Computed values

Compound; Space group; Method; Result
CuCrHfS4; No. 74; r²SCAN; "mean vibrational frequency 220 cm^-1; Debye temperature from the first moment of the phonon density of states 423 K; width of the largest phonon bandgap 0 cm^-1; vibrational zero-point energy 41.0 meV atom⁻¹; constant-volume specific heat (Cv, 298 K) 0.371 J/g·K"
Sc4ZrN4; No. 87; r²SCAN; "average frequency weighted by the Sc partial VDOS 275 cm^-1; average frequency weighted by the Zr partial VDOS 187 cm^-1; average frequency weighted by the N partial VDOS 463 cm^-1"
RbHSO4; P21/c; r²SCAN; "average frequency weighted by the Rb partial VDOS 74 cm^-1; average frequency weighted by the H partial VDOS 1635 cm^-1; average frequency weighted by the S partial VDOS 668 cm^-1; average frequency weighted by the O partial VDOS 489 cm^-1"
BaSrNF; No. 160; r²SCAN; "average frequency weighted by the Ba partial VDOS 101 cm^-1; average frequency weighted by the Sr partial VDOS 131 cm^-1; average frequency weighted by the N partial VDOS 321 cm^-1; average frequency weighted by the F partial VDOS 158 cm^-1"
ScInS3; P21/m; r2SCAN+rVV10; "average frequency weighted by the Sc partial VDOS 204 cm^-1; average frequency weighted by the In partial VDOS 117 cm^-1; average frequency weighted by the S partial VDOS 237 cm^-1"
SrSnSe3; Pnma; r2SCAN+rVV10; "average frequency weighted by the Sr partial VDOS 101 cm^-1; average frequency weighted by the Sn partial VDOS 126 cm^-1; average frequency weighted by the Se partial VDOS 133 cm^-1"
ZnBe2Te3; Cc; r²SCAN; "average frequency weighted by the Zn partial VDOS 145 cm^-1; average frequency weighted by the Be partial VDOS 422 cm^-1; average frequency weighted by the Te partial VDOS 119 cm^-1"
(CH6N3)(BF4); R3m; r2SCAN+rVV10; "average frequency weighted by the C partial VDOS 1014 cm^-1; average frequency weighted by the H partial VDOS 1717 cm^-1; average frequency weighted by the B partial VDOS 903 cm^-1; average frequency weighted by the N partial VDOS 656 cm^-1; average frequency weighted by the F partial VDOS 345 cm^-1"